DFT results

Within r2SCAN+rVV10, an F atom (in CF2; bonded to C; one of 2 alike) of reacted CF2 (inserted into a surface Si-O bond) on amorphous SiO2 with 4.1 OH per nm² (coverage 0.69 per nm²) (remark: one small patch, and a learned potential made the glass; the surface is metastable, as it has a lower form; other products may be lower) is found to have a F-C bond distance of 1.37 Å and a height along the surface normal, measured from the adsorbate-free slab's topmost heavy atom of 0.3 Å.
monoclinic (P21/c) HfO2 with Y on 12.5% of the cation sites and compensating vacancies on 3.12% of the O sites, with the dopants filling adjacent cation planes in turn, normal to the polar phase's a axis (unstrained Hf₂₈Y₄O₆₂ supercell) was studied in r2SCAN+rVV10, where its β angle equals 98.9 degrees and its V/N_cation equals 35.00 Å3.
An O atom (in OH; bonded to H, and to 3 Mo of the surface; one of 2 alike) of reacted H2O2 (split into 2 × OH (on Mo)) on bare Mo(110) slab (at a coverage of 0.89/nm²) was studied in r2SCAN ΔSCF on r2SCAN+rVV10 geometries (remark: not checked against measurements; other products may be lower), where its O 1s binding energy shift vs. O bound to H and O in gaseous H₂O₂, after adding the work function of the adsorbate-free surface equals -3.86 eV, its initial-state part of the O 1s shift (relative to O bonded to H and O in gaseous H2O2, after adding the adsorbate-free surface's work function) equals 0.47 eV and its final-state (screening) part of the O 1s shift (relative to O bonded to H and O in gaseous H2O2, after adding the adsorbate-free surface's work function) equals -4.33 eV.
The reaction H* + H* → H2(g) (recombinative desorption) at two bonded surface atoms (Ga-H and N-H) on In₀.₂₅Ga₀.₇₅N (101̄0) surface, otherwise clean (surface cell area 1.39 nm²) was studied in transition-state theory on ωB97M-V//r2SCAN+rVV10 (remark: r2SCAN+rVV10 missed its lab check on barriers; one random arrangement of the alloy), where its log10 of the rate coefficient for crossing the barrier, in s⁻¹, at 700 °C equals 0.4, its log10 of the rate coefficient for crossing the barrier, in s⁻¹, at 900 °C equals 2.6 and its log10 of the rate coefficient for crossing the barrier, in s⁻¹, at 1100 °C equals 4.2.
Within optB88-vdW//rev-vdW-DF2, the reaction SiF2N(CH3)2* → SiFN(CH3)2* + F* on Co/Si-terminated CoSi(100) (remark: the same calculation in rev-vdW-DF2 missed its lab check) is found to have an ETS − EIS, with the adsorbed reactant as initial state of 1.20 eV.
Within RPBE//rev-vdW-DF2, a layer of C atoms adsorbed on Sc/Si-terminated ScSi(010) (lattice constants c < a < b) (1.16 nm² surface supercell) (remark: not checked against measurements) is found to have an average formation energy per adsorbed species at 0.9 per square nanometre, relative to CH₄ and H₂ in the gas phase of 2.67 eV.
Within r2SCAN+rVV10, one Xe atom in SiO₂ (amorphous, Si:OH = 6:1, model formula Si₃₆O₇₅H₆) (guest stationary in the most stable position of one cell, its centre 3.43 Å from the nearest atom of the empty glass, nearest guest–host pair Xe–O at 3.50 Å) (remark: the glass is a bond-switching model) is found to have a Bader charge on Xe of 0.04 e, a max. atomic displ. (host atoms) of 0.09 Å and a strain energy E_strain of the host glass of 0.01 eV.
The reaction OH* + EtSH → SEt* + H2O (surface group's replacement) on hydroxylated monoclinic ZrO₂(1̄11) with 4.5 bridging OH/nm² (surface cell area 1.33 nm²) was studied in r2SCAN+rVV10 (remark: the product isn't quite the equation's), where its interatomic distance of the newly created Zr-S bond in the reaction product equals 2.67 Å.
Si3Ge (P-4m2) with Bi on 2.08% of the Si sites (7.5×10²⁰ cm⁻³) (ordered alloy, periodic array of neutral dopants, site beside 2 Si and 2 Ge, at the undoped r2SCAN lattice, site symmetry mm2, no spin-orbit coupling) was studied in TASK on r2SCAN geometries (remark: the same calculation in HSE06 missed its lab check; another form is close in energy, and other methods may prefer it; the sampled k-points may miss some valleys), where its EF − E_VBM equals 1.121 eV, its optical (conductivity) effective mass of electrons equals 0.442 m_0 and its plasma energy Ep without background dielectric screening equals 1.53 eV.
Within CCSD(T)//ωB97X-D3(BJ), the Cl⁻ + GeCl₂I⁺ ion-pair channel of gas-phase GeCl₃I under electron impact (remark: not checked against measurements) is found to have a reaction threshold energy from thermochemistry at 0 K of 8.27 eV.
Within r2SCAN-D4//PBE0-D3(BJ), the gas-phase reaction Mo(OiPr)4 → Mo(OiPr)3 + OiPr (remark: not checked against measurements; a ground state's spin is unsure) is found to have a reaction enthalpy for bond cleavage at 298 K of 324.7 kJ mol⁻¹.
An O atom (bonded to 2 In and 2 Ga at 1.85 to 2.49 Å) in melt-quenched amorphous InGaZnO₄ (quench rate 270 K/ps) (sample 5, generated by quenching, no defect introduced) was studied in HSE06 on r2SCAN geometries (remark: such values missed their lab check; a learned potential made the glass), where its ¹⁷O quadrupole coupling C_Q (eQV_zz/h) equals 3.44 MHz.
the gas-phase dissociative electron attachment e⁻ + Rh(iPr-amd)(CO)2 → Rh(CO)2⁻ + iPr-amd (iPr-amd: N,N'-diisopropylacetamidinato) was studied in PBE0-D3(BJ)//ωB97X-D3(BJ) (remark: not checked against measurements), where its reaction threshold energy from thermochemistry at 0 K equals 1.88 eV.
the water-solvated [Ta(C₁₀H₁₂N₂O₈)(OH)(H₂O)] complex (square antiprismatic, singlet, ligand bound by 2 amine N and 4 carboxyl O; ligand, in any protonation state: ethylenediaminetetraacetate) was studied in B3LYP-D4/C-PCM with no outer waters, where its d(O–H) of the most positively charged hydrogen equals 0.973 Å, its zero-point vibrational energy equals 734.1 kJ mol⁻¹ and its ligancy of Ta equals 8.
Within r2SCAN-D4//rev-vdW-DF2, solid In(C7H13N2)(Me)2 (C7H13N2 has SMILES CN=C(C)C=C(C)[N-]C) (molecular crystal, space group P21212, hypothetical packing copied from the Al analogue) (remark: the same calculation in rev-vdW-DF2 missed its lab check on differences between like compounds; melting and decomposition are ignored; this method overstates metal-organics' vapor pressures, on average over tenfold; the real compound may be bridged, and far less volatile; a very soft mode may overstate the entropy and pressure) is found to have a log10 of the vapor pressure in Pa at 25 °C of 1.0, a log10 of the vapor pressure in Pa at 75 °C of 3.2, a log10 of the vapor pressure in Pa at 125 °C of 4.8 and a temperature at which the vapour pressure of the solid reaches 1 Torr of 322 K.
gaseous NH2OH (name: hydroxylamine) was studied in B2GP-PLYP-D3(BJ)//ωB97X-D3(BJ) (remark: not checked against measurements; the ion is at best metastable), where its adiabatic electron affinity for forming the anion as weakly bound fragments equals -0.01 eV and its vertical photodetachment energy of the anion (loosely associated fragments) equals 2.71 eV.
the gas-phase reaction Al(MeCp)Cl2 → Al(MeCp)Cl + Cl was studied in PBE0-D3(BJ) (remark: not checked against measurements), where its reaction enthalpy at 298 K equals 463.6 kJ mol⁻¹ and its reaction entropy at 298 K and 1 bar equals 138 J/(mol K).
the second transition state in the aqueous cleavage of the Si-N bond of SiH(OH)2-NHSiH3 (a cluster model of silicon nitride) by HF (3 further explicit waters, etchant at 1 mol/L, associative path; at this point: Si-N breaks) was studied in B3LYP-D4/C-PCM, where its silicon–nitrogen separation along the bond to the leaving group equals 2.474 Å and its unsigned wavenumber of the imaginary mode equals 121 cm^-1.
Within scalar-relativistic MP2, a two-atom system of uncharged Li and K in free space (lowest state found, E(AB) − E(A) − E(B)) (remark: not checked against measurements) is found to have a pair potential V(r) at r = 2 Å of 1.195 eV, a pair potential V(r) at r = 2.2 Å of 0.614 eV, a pair potential V(r) at r = 2.4 Å of 0.179 eV, a pair potential V(r) at r = 2.6 Å of -0.136 eV and a pair potential V(r) at r = 2.8 Å of -0.345 eV.
The reaction H2O(g) → O(surface) + H2(g) on initially unpassivated copper (110) surface with oxygen adsorbed to an areal density of 1.4 atoms/nm² (surface unit cell of 0.72 nm²) was studied in rev-vdW-DF2//r2SCAN+rVV10 (remark: r2SCAN+rVV10 missed its lab check), where its coverage-averaged reaction energy, 0 → this coverage equals 0.78 eV.
The ligand transfer F* + Si(CH3)4 → CH3* + SiF(CH3)3, which hands CH3 to a top Si atom (originally bonded to 3 N and 1 F) on β-Si₃N₄(0001) with F and NH coverages of 6.0 and 6.0 nm⁻², respectively (surface unit cell of 1.50 nm²) was studied in r2SCAN+rVV10 (remark: this method missed its lab check on barriers; a lower path may exist), where its intrinsic activation energy (relative to the adsorbed reactant) equals 3.46 eV, its transition-state energy relative to the separated reactants equals 3.09 eV, its transition-state energy relative to the adsorbed products equals 3.59 eV and its effective activation energy Ea,eff (largest uphill climb from any state to a later one, desorption included) equals 3.46 eV.
A self-supporting film (orientation (101̄0), thickness 1.17 nm) of Ru (P6₃/mmc) (10-layer slab, Ru-terminated on both sides with an as-cut outer interlayer spacing of 0.78 Å, ordered O adlayer on the top surface at 8.7 atoms/nm², transport along [12̄10] at 300 K, projected onto atomic spheres) was studied in r²SCAN (remark: magnetic here, unlike the bulk, perhaps spuriously; functionals differ widely on its moments), where its relative contribution of atomic layer 6 from the top to the ballistic conductance equals 8.4 %, its relative contribution of atomic layer 7 from the top to the ballistic conductance equals 7.7 %, its relative contribution of atomic layer 8 from the top to the ballistic conductance equals 9.6 %, its relative contribution of atomic layer 9 from the top to the ballistic conductance equals 10.1 % and its relative contribution of atomic layer 10 from the top to the ballistic conductance equals 11.4 %.
Within r2SCAN molecular dynamics, the As primary knock-on atom (PKA) in GaAs (F4̄3m) (144-atom simulation box at 0 K, one trajectory at recoil energy 17.2 eV, 4 bonded Ga neighbours, knock-on along [0.32 -0.48 1] at 26° to the direction towards one of them, Ga atom 2.2 Å forward along the recoil axis and 1.1 Å off it) is found to have a kinetic energy of the primary knock-on atom at 677.38 fs of 0.19 eV and a kinetic energy of the primary knock-on atom at 1012.48 fs of 0.41 eV.
Within transition-state theory on optB88-vdW//r2SCAN+rVV10, the reaction O-H* + Hf(NMe2)4 → O-Hf(NMe2)3* + HNMe2 (Hf(NMe2)4 = tetrakis(dimethylamido)hafnium) at a full inhibitor layer of trimethoxy(propyl)silane (bound by Si(nPr)(OMe)3 + H* → SiC5H13O2* + CH4O; 2.0 per nm²), less one molecule per cell, on a-WO₃ surface (4.1 OH nm⁻²) representing the native oxide of tungsten (surface cell area 1.46 nm², p = 10 Pa) (remark: not checked against measurements; from a constrained structure, not a true saddle; one patch of a glass that a learned potential made; with estimated vibrations) is found to have a lg(r_net / s⁻¹) per site, competing pathways excluded, T = 150 °C of 3.3, a lg(r_net / s⁻¹) per site, competing pathways excluded, T = 250 °C of 2.2 and a lg(r_net / s⁻¹) per site, competing pathways excluded, T = 350 °C of 1.0.
Within rev-vdW-DF2, SiCl2 adsorbed on Si-terminated NbSi2(10-12) is found to have a nearest-neighbour Si_ads–Nb_surf distance of 2.53 Å, a shortest Si(adsorbate)–Si(surface) bond length of 2.57 Å and a Cl–Si bond length in the adsorbate of 2.08 Å.
the aqueous cleavage of the B-O bond of B(OH)F-OSi(OH)3 (a cluster model of borosilicate glass) by water (helped by H3PO4) (3 further explicit waters, etchant at 1 mol/L, associative path) was studied in ωB97M-V/C-PCM//B3LYP-D4 (remark: this method missed its lab check), where its activation free energy at 25 °C (largest rise from the reactants or any earlier minimum, on or off the pathway) equals 61.2 kJ mol⁻¹ and its log10 k (Eyring, per bond, k in s⁻¹, 25 °C, 1 M etchant) equals 2.1.
Within HSE06 on r2SCAN+rVV10 geometries, a free-standing (001) film of 6 cation layers cut from polar orthorhombic (Pca21) Hf0.5Zr0.5O2 (polar axis c, Hf and Zr in alternate planes, with 3 H2O taken up on each face and 1 × (H⁺ taken off on the positive face and H⁺ added on the negative face) per 26 Å² cell) (remark: not checked against measurements; some molecules are loosely bound and turn easily; sensitive to the arrangement of H) is found to have a vacuum-level shift on going from the negatively to the positively polarised face of 1.06 eV.
An O atom (bonded to 2 In and 2 Zn at 1.95 to 2.40 Å) in amorphous mixed oxide of indium, gallium and zinc in the atomic proportions 1:1:4 (sample 3, generated by quenching, no defect introduced) was studied in HSE06 on r2SCAN geometries (remark: such values missed their lab check; a learned potential made the glass), where its ¹⁷O quadrupole coupling C_Q (eQV_zz/h) equals -3.40 MHz.
a two-atom system of uncharged Nb and Cd in free space (lowest-energy electronic state found) was studied in scalar-relativistic r2SCAN, where its splitting between the two lowest-energy electron configurations found (R = 0.3 Å) equals 0.01 eV, its splitting between the two lowest-energy electron configurations found (R = 0.35 Å) equals 0.25 eV, its splitting between the two lowest-energy electron configurations found (R = 0.4 Å) equals 0.10 eV, its splitting between the two lowest-energy electron configurations found (R = 0.45 Å) equals 0.05 eV, its splitting between the two lowest-energy electron configurations found (R = 0.6 Å) equals 0.48 eV and its splitting between the two lowest-energy electron configurations found (R = 0.7 Å) equals 0.04 eV.
The reaction OH(surface) + 1/2 F2(g) → F(surface) + 1/2 O2(g) + 1/2 H2(g) on Si(100)-(2×1):H,OH (one OH and one H per dimer, every OH on the same side of the row) after substituting F for 1.7 OH per nm² (surface unit cell of 1.18 nm²) was studied in rev-vdW-DF2//r2SCAN+rVV10 (remark: r2SCAN+rVV10 missed its lab check on metals), where its coverage-averaged reaction energy, 0 → this coverage equals -0.62 eV.
Within r²SCAN, an O atom (bonded to 1 In, 1 Ga and 1 Zn; 2.34 Å from the defect) at interstitial H (charge -1; as H on metal; nearest metals Ga at 1.6 Å, Zn at 1.9 Å, Zn at 2.3 Å, In at 3.0 Å and Zn at 3.2 Å) in amorphous In-Ga-Zn oxide (In:Ga:Zn = 1:1:2) (remark: such values missed their lab check; a learned potential made the glass; usually not the lowest form at this charge; includes a lasting rearrangement of the glass) is found to have a ¹⁷O quadrupole coupling C_Q (eQV_zz/h) of 6.31 MHz and an asymmetry parameter η of the electric field gradient tensor of 0.11.
Within HSE06, Nb/N co-substituted tetragonal HfO₂ of space group P42/nmc, with Nb on 12.5% of cation sites and N on 6.25% of anion sites (fully relaxed Hf₂₈Nb₄O₆₀N₄ supercell, one special quasi-random structure) (remark: not checked against measurements; the tetragonal cell is distorted, and is tetragonal only on average) is found to have a computed VBM–CBM gap (counting any defect levels) of 4.48 eV.